According to r2SCAN+U+rVV10, CoO2 (R-3m) has a heat of formation of -0.81 eV per atom. At the r²SCAN level, GaZr3N2 (P6_3/mmc, #194) shows a heat of formation of -1.48 eV per atom. At the r²SCAN level, Cs2TeBrClF4 (P21/c) shows a heat of formation of -2.24 eV per atom. According to r2SCAN+D4, 1T-TiSe2 (P-3m1, #164) has a heat of formation of -1.31 eV per atom. According to r2SCANh, Ca7PtGe16O40 (Pm) has a heat of formation of -2.15 eV per atom. According to r²SCAN, rhombohedral β-CuSCN has a heat of formation of 0.14 eV per atom. According to r2SCAN+rVV10, BaCa4Te5 (P6_3/mmc, #194) has a heat of formation of -1.94 eV per atom. According to r²SCAN, Sr4Ti3GeO12 (Im-3m, #229) has a heat of formation of -3.21 eV per atom.